Simulation summary

HfZrSe2Te2 [P2/m], neutral Hf-on-Zr antisite, 24-atom cell by LDA -> average DOS within approximately ±0.4 eV of the Fermi level 0.240 states/eV per atom
Nb3MoCN2 [I4mm], neutral Vac_Nb defect (5-fold site), 35 atoms/cell by LDA -> average DOS within approximately ±0.4 eV of the Fermi level 0.526 states/eV per atom
Bi2Sb2S3Te3, 2D sheet by HSE06 -> conduction band minimum below the vacuum level 4.67 eV
Cd2ZnS3 [Imm2], neutral Cd vacancy, 30-atom cell by r²SCAN -> average outward breathing displacement of the defect's nearest neighbours -0.085 Å, maximum host-atom displacement 0.174 Å